DFT results

Crystal & Symmetry & Theory & Distance to the next conduction band of its spin [eV] & Hole mass [m_e] & Hole density of states mass [m_e] & Effective density of valence states at 300 K [per cm³] & Distance to the next valence band of its spin [eV] \\
\hline
ZnFeNpO$_{6}$ & P$\bar{3}$1c, No. 163 & r²SCAN+U & 0.00 & 6.1 & 12 & 1.1e+21 & 0.00 \\